Calculated properties

- Mn3Pd [P-4m2]: r²SCAN formation energy -0.27 eV/atom
- LaMgCu [P-62m]: r²SCAN bulk modulus 50 GPa